Computed values

Q: What does r²SCAN+rVV10 give for rubidium lithium tin chloride (RbLiSnCl4) in P2_1/m?
A: The calculated least direct gap with spin-orbit coupling is 3.73 eV.

Q: What does r²SCAN+rVV10 give for CsSrTaSe4 in P21/m?
A: The calculated least direct gap with spin-orbit coupling is 2.37 eV.

Q: What does r²SCAN+rVV10 give for silver bismuth telluride (Ag3BiTe3) in R-3?
A: The calculated least direct gap with spin-orbit coupling is 0.67 eV.

Q: What does r²SCAN+rVV10 give for potassium copper mercury bromide (KCuHg2Br6) in P1?
A: The calculated least direct gap with spin-orbit coupling is 0.87 eV.

Q: What does r²SCAN+rVV10 give for I4LiO12Rh in P-1?
A: The calculated least direct gap with spin-orbit coupling is 1.77 eV.

Task: estimate the r²SCAN+rVV10 result for C8H6BrIN2O3 in P-1.
Answer: calculated least direct gap with spin-orbit coupling 2.01 eV